SnZrO$_4$ (No. 13) by a search for other structures (HSE06+D3, from learned potentials' guesses) => energy above this phase of the most stable alternative polymorph from a structure search 0.0 meV per atom
Al$_3$CuNb$_2$ (No. 166) by a search for other structures (r2SCAN, from learned potentials' guesses) => energy above this phase of the most stable alternative polymorph from a structure search -9 meV per atom